First-principles data

A substitutional Pb impurity at the Al site (PbAl) in CaF2-type platinum dialuminide (1 in 16) was studied in PET-OMat-S (machine-learned potential), where its substitution energy E_sub equals 1.89 eV.
Within r2SCAN+D3(BJ), O substituting for N (site 3 of 4) in Ge3N4 in P31c (1 in 16) (remark: doubtful: it includes the strain energy of another functional's geometry) is found to have a substitution energy E_sub of -0.05 eV.
Within r2SCAN, a substitutional Bi impurity at the Ti site (BiTi) in tetragonal dizinc titanate (1 in 4) is found to have a substitution energy E_sub of 8.00 eV.
Within PET-OMAD-S (machine-learned potential), Zr substituting for Hf in HfAl3 in C2/m (1 in 8) is found to have a substitution energy E_sub of -0.38 eV.